The reaction Mo(CO)6 → Mo(CO)5* + CO* at a full inhibitor layer of benzenethiol (bound by PhSH → C6H5S* + ½ H2; 2.8 per nm²), less one molecule per cell, on clean TiN(100) surface (1.78 nm² supercell) was studied in r2SCAN+rVV10 (remark: not checked against measurements; its electronic state is in doubt; the inhibitors move aside, over an unknown barrier), where its ETS − EIS, with the adsorbed state as initial state (IS) equals 0.95 eV.
The reaction [C6H5N]H* + Ru(EtCp)2 → [C6H5N]Ru(EtCp)* + EtCpH (Ru(EtCp)2 = bis(ethylcyclopentadienyl)ruthenium) at a full inhibitor layer of aniline (bound by aniline → C6H6N* + H*; 1.4 per nm²), less one molecule per cell, on dried amorphous SiO2, with strained, exposed Si and 1.4 free OH per nm² (1.45 nm² cell) was studied in ωB97M-V//r2SCAN+rVV10 (remark: not checked against measurements; crowded by its periodic images; one patch of a glass that a learned potential made; the slab has a lower form), where its ETS − EIS, with the adsorbed state as initial state (IS) equals 3.30 eV.
Within optB88-vdW//r2SCAN+rVV10, the reaction SiH3Cl → SiH3* + Cl* on amorphous HfO2 with 6.7 OH per nm² (1.19 nm² cell) (remark: r2SCAN+rVV10 missed its lab check on barriers; a lower path may exist; an adduct forms first, over the path's highest saddle; one patch of a glass that a learned potential made) is found to have an ETS − EIS, with the adsorbed state as initial state (IS) of 0.04 eV, a transition-state energy (relative to the separated reactants, after an earlier step) of -0.54 eV and a transition-state energy of an earlier step on adsorption (relative to the separated reactants) of -0.37 eV.
The reaction Si-H* + MoOCl4 → Si-MoOCl3* + HCl on H-passivated Si(110) with a single H bonded to every outermost Si atom (1.25 nm² supercell) was studied in rev-vdW-DF2//r2SCAN+rVV10 (remark: r2SCAN+rVV10 missed its lab check on barriers; a lower path may exist; a spin crossing wasn't calculated; an electron probably moves on adsorption; its electronic state is in doubt), where its ETS − EIS, with the adsorbed state as initial state (IS) equals 1.48 eV.